Im-3m Ta(110) on Cmc21 BaMgF4(010); r2SCAN+rVV10 with HSE06 band edges (remark: this method failed a lab check: a barrier's change between two metals on one substrate); electron barrier: 2.16 eV; hole barrier: 7.31 eV
Ti on ZnSe(001); DFT (r2SCAN); interface energy: -0.444 J/m²
Pm-3m SrTl(110) on F-43m BP(110); r2SCAN+rVV10 (remark: this method failed a lab check: work of separation); work of separation: 1.45 J/m²
InEu$_3$O (space group Pm$\bar{3}$m, No. 221); r2SCAN+rVV10; work of adhesion to Mg(0001) by r2SCAN+rVV10: 1.21 J/m²; wetting ratio with Mg(0001) by r2SCAN+rVV10: 0.856
CaHfO3/CaSnO3 on KNbO3(001); a dielectric-dependent hybrid + SOC (remark: this method failed a lab check: barrier for electrons); electron barrier from the first layer into the second: -2.23 eV
AlAu on amorphous Al2O3; DFT (r2SCAN) (remark: a learned potential made the glass); work function of the parted electrode: 4.32 eV; unrelaxed work of separation: 1.64 J/m²
BaF$_2$(111) with a K(110) overlayer; r2SCAN+rVV10 (remark: this method failed a lab check: a work of adhesion's change between two substrates); work of separation: 0.240 J/m²; work of adhesion (at most twice the metal's surface energy): 0.236 J/m²
Co(0001) (P6$_3$/mmc)/MgPSe$_3$(0001) (R$\bar{3}$) stack; r2SCAN+rVV10 with HSE06 band edges (remark: this method failed a lab check: a barrier's change between two metals on one substrate); electron barrier: 1.56 eV; hole barrier: 1.44 eV
ZnSiN$_2$(010) (Pna2$_1$) on top of ZrO$_2$(100) (Pca2$_1$); r2SCAN+rVV10 with HSE06 band edges; valence offset (film less substrate): 1.35 eV; conduction offset (film less substrate): 0.732 eV
Pt$_2$Si(101) (I4/mmm) on a BaF$_2$(110) (Fm$\bar{3}$m) substrate, lattice match 2; r2SCAN+rVV10; shortest distance across: 2.31 Å; interface dipole: 1.51 eV
monolayer ZrSe$_2$ stacked on monolayer GaTe; r2SCAN+rVV10 with HSE06 band edges (remark: this method failed a lab check: barrier for holes); hole barrier from the lower sheet into the upper: 0.286 eV
junction between PbSnO$_3$ and YIn$_{0.75}$Ga$_{0.25}$O$_3$ (substrate: PbSnO$_3$(001)); a dielectric-dependent hybrid + SOC; hole barrier from the first layer into the second: 0.603 eV; calculated first layer's gap: 3.00 eV; calculated second layer's gap: 4.80 eV
SnTe(100) (Fm$\bar{3}$m) on a GeS(100) (Pnma) substrate; r2SCAN+rVV10; work of separation: 0.438 J/m²; shortest distance across: 3.40 Å; interface dipole: -0.00458 eV
interface between Nb$_5$Si$_3$ and Si(100); r2SCAN with HSE06 band edges; electron barrier: 0.421 eV; hole barrier: 0.698 eV
SrTe(100) (Fm$\bar{3}$m) on top of Si(111) (Fd$\bar{3}$m), lattice match 3; r2SCAN+rVV10 with HSE06 band edges; valence offset (film less substrate): -1.38 eV; conduction offset (film less substrate): -0.293 eV
R-3m LiCoO2(0001) on P312 SrGeTeO6(0001); r2SCAN+rVV10; work of separation: 1.83 J/m²; shortest distance across: 1.98 Å; interface dipole: 1.40 eV